{"formula": "alpha-alumina", "sg": "R-3c", "case": "Zr at the Al position neighboring Ga at the Al position, 0 charge state, S = 1/2, symmetry close to C1", "xc": "PBEsol on HSE06 geometries", "remark": "this charge is never the stable one", "combined contribution of all aluminum atoms to the net spin magnetisation [electrons]": 0.04, "combined contribution of all gallium atoms to the net spin magnetisation [electrons]": 0.00, "combined contribution of all oxygen atoms to the net spin magnetisation [electrons]": 0.29, "combined contribution of all zirconium atoms to the net spin magnetisation [electrons]": 0.66}
{"formula": "[TiO(H₃SiO₄)₂(OH)₂]²⁻(aq)", "case": "square pyramidal, singlet, ligand bound by 2 O, protonated at O ×6; ligand, in any protonation state: silicate", "xc": "ωB97M-V/SMD//B3LYP-D4 with 12 explicit outer waters", "sum of IAO charges on the outer-shell water molecules [e]": -0.32}
{"formula": "HfAl₂O₅ in non-crystalline form", "case": "one H2 molecule, at the minimum-energy site of one simulation cell, centre 2.29 Å from the closest atom of the guest-free glass, closest contact H···O = 2.01 Å", "xc": "PBE0-D3(BJ) on r2SCAN+rVV10 geometries", "remark": "not checked against measurements; a learned potential made the glass; for the intact gas, which may also react with the glass", "solution energy (relative to the free gas, negative if bound) [eV]": 0.26}
{"formula": "tetragonal SrTiO₃(001) (clean, SrO-terminated)", "case": "etch step PF3(g) → F (on 3 Sr and 1 Ti) + PF2 (on 1 O and 2 Sr), with the surface's Ti-O, Sr-O and Sr-O parted (PF3 breaking its P-F bond), simulation cell with a 1.21 nm² cross-section parallel to the surface", "xc": "HSE06-D3(BJ)//r2SCAN+rVV10", "remark": "not checked against measurements", "ΔE_rxn (separated reactants → product) [eV]": -3.11}
{"formula": "B substituting for Si at the coincidence interface of C54 TiSi₂(001) with N-terminated TiN(111)", "case": "a single solute atom per 1.38 nm², 7:19 in-plane cell ratio, misoriented by 4.2°, TiN strained -3.1%/-3.6%, shortest axis taken as a and longest as c", "xc": "r²SCAN", "remark": "not checked against measurements; an idealized interface, with no sites tried inside the TiN; may depend strongly on the coverage; the host has moments that may be an artifact; the conductor would break within itself first; the fracture surfaces are metastable", "E_FS^seg, bulk TiSi₂ substitutional site to TiSi₂ fracture surface (negative if bound) [eV]": -1.86}
{"formula": "Al₂O₃-covered, arsenic-terminated In₀.₅Ga₀.₅As(001)", "case": "As atom (bonded to 1 S at 2.39 Å, 1 Ga at 2.60 Å and 1 In at 2.69 Å; bonded to the added S; 0.9 Å into the In0.5Ga0.5As from the interface) at an As dangling bond (backed by one As, one Ga and one In) with S in place of the As (charge 0; 1.3 Å into the In0.5Ga0.5As from the interface) in a stack", "xc": "r2SCAN ΔSCF on HSE06 geometries", "remark": "atoms' shifts narrowly missed their lab check; one small model of the interface; the alloy is an ordered stand-in", "shift in the arsenic 3d core-electron binding energy from its mean inside the pristine In₀.₅Ga₀.₅As [eV]": 0.48}
{"formula": "the aqueous oxidation of the Si-Ge bond of Si(OH)-Ge at a corner of a ten-atom cage cut from silicon and capped with H, as on a (111) face, with Si elsewhere (a cluster model of SiGe) by peracetic acid", "case": "3 further explicit waters, etchant at 1 mol/L, multistep oxidation", "xc": "B3LYP-D4/C-PCM", "remark": "this method missed its lab check; ωB97M-V's barriers for Ge and SiGe are far above those from measured etch rates", "rise in G at 25 °C evaluated between the same two points as the ωB97M-V barrier [kJ mol⁻¹]": 82.6}
{"formula": "amorphous InGaZnO_x (In/Ga/Zn molar ratio 3/2/1)", "case": "Ga atom (bonded to 4 O at 1.84 to 1.91 Å), non-defective cell, melt-quench realization 6", "xc": "LAK on r2SCAN geometries", "remark": "such values missed their lab check; a learned potential made the glass", "⁷¹Ga quadrupole coupling constant (C_Q) [MHz]": 19.0}
{"formula": "solid Co(hfac)2(H2O)2", "case": "molecular crystal, space group C2/c, 2 formula units per primitive cell", "xc": "rev-vdW-DF2", "remark": "this method missed its lab check on differences between like compounds; the crystal has an imaginary mode", "Δ_subE_ZPE [kJ mol⁻¹]": -6.7}
{"formula": "the aqueous cleavage of the Si-C bond of SiF3-C(SiH3)3 (a cluster model of SiC or SiCO) by HF", "case": "3 further explicit waters, etchant at 1 mol/L, associative path", "xc": "ωB97M-V/SMD//B3LYP-D4", "remark": "this method missed its lab check; the change with temperature is unreliable", "Gibbs free energy barrier at 80 °C (largest rise from the reactants or any preceding minimum) [kJ mol⁻¹]": 139.2, "log10 of the pseudo-first-order Eyring rate constant per bond in s⁻¹ at 80 °C and 1 mol/L etchant": -7.7}
{"formula": "melt-quenched amorphous InGaZnO₄ (quench rate 270 K/ps)", "case": "O atom (bonded to 1 In, 1 Ga and 1 Zn; 2.79 Å from the defect) at an O vacancy with one H 3.6 Å away (charge -1; as H on metal; the missing O was bonded to 2 In and 1 Ga; the metals nearest to the vacant site are Zn at 1.5 Å, In at 1.9 Å, Zn at 2.1 Å, Zn at 2.6 Å and Ga at 3.0 Å)", "xc": "LAK on r2SCAN geometries", "remark": "such values missed their lab check; a learned potential made the glass; metals trap two of the electrons, and in HSE06 such forms are almost never as stable as charge +1; includes a lasting rearrangement of the glass", "¹⁷O quadrupole coupling constant (C_Q) [MHz]": 5.70}
{"formula": "amorphous InGaZnO_x (In/Ga/Zn molar ratio 1/3/2)", "case": "O atom (bonded to 1 In, 1 Ga and 2 Zn; 3.86 Å from the defect) at interstitial H (charge +1; as a hydroxyl; nearest metals Ga at 2.3 Å, Zn at 2.4 Å, Zn at 2.5 Å, Zn at 2.7 Å and Ga at 2.9 Å)", "xc": "HSE06 on r2SCAN geometries", "remark": "such values missed their lab check; a learned potential made the glass; includes a lasting rearrangement of the glass; the sign means little, as η is near 1", "¹⁷O quadrupole coupling constant (C_Q) [MHz]": -2.61}
{"formula": "H in-diffusion at the Si-terminated (10-11) surface of hexagonal MoSi₂", "case": "7 H adatoms per cell (9.8 per nm²), the least tightly bound one going from its lowest-energy absorbed state up to 2.15 Å deep to the lowest-energy one 2.15–4.3 Å deep, the rest staying on the surface", "xc": "rev-vdW-DF2", "remark": "not checked against measurements", "overall energy barrier without zero-point correction [eV]": 0.57, "zero-point vibrational energy (ZPVE) correction to the barrier height [eV]": -0.01, "frequency prefactor evaluated at 300 °C [s⁻¹]": 9.1e+12}
{"formula": "clean (0001) surface of β-Si₃N₄", "case": "surface N atom (bonded to 2 Si, and to Si of the adsorbate; 0.2 Å below the adsorbate-free surface's top heavy atom; one of 2 alike) beside reacted trisilylamine (split into H6NSi3 (on N and Si) and 3 × H (on Si)), 0.67 nm⁻² coverage", "xc": "r2SCAN ΔSCF on r2SCAN+rVV10 geometries", "remark": "its lab check passed, but had no case like this; the surface is metastable, as it has a lower form; other products may be lower", "N 1s BE (vs. E_vac of the adsorbate-free surface, one-point calibration to experiment) [eV]": 403.91, "nitrogen 1s core-electron binding energy shift (ΔCEBE) from the same level in the substrate [eV]": 1.27, "initial-state contribution to the N 1s core-level shift relative to the substrate peak [eV]": 1.35, "final-state term of ΔE_B(N 1s) relative to the substrate peak [eV]": -0.08}
{"formula": "structurally distorted (100)-oriented cubic TaN with a bare surface", "case": "C atom (bonded to H and 2 C, and to Ta of the surface; C-C 1.36 to 1.47 Å, C-surface Ta 2.85 Å; one of 2 alike) of intact adsorbed MgCp2, 0.65 nm⁻² coverage", "xc": "r2SCAN on r2SCAN+rVV10 geometries", "remark": "the thin slab distorts; the surface is metastable, as it has a lower form; partly dissociated, with a bond stretched by over 18%", "Bader charge on C in the ground state [e]": -0.16, "final-state partial charge on C from Bader analysis, including the charge of the core hole [e]": -1.29, "core-hole-induced increase in the adsorbate's Bader electron count (overestimates CT)": 0.76}
{"formula": "gas-phase ligand exchange between RuCl₄ and Si₂H₆ to form RuHCl₃ and SiH₃SiH₂Cl", "xc": "ωB97M-V//ωB97X-D3(BJ)", "remark": "not checked against measurements; a ground state's spin is unsure", "enthalpy of reaction at 298 K [kJ mol⁻¹]": -72.4, "ΔG of reaction at 100 °C and 1 bar [kJ mol⁻¹]": -81.9, "ΔG of reaction at 200 °C and 1 bar [kJ mol⁻¹]": -84.7, "ΔG of reaction at 300 °C and 1 bar [kJ mol⁻¹]": -87.5, "ΔG of reaction at 400 °C and 1 bar [kJ mol⁻¹]": -90.3}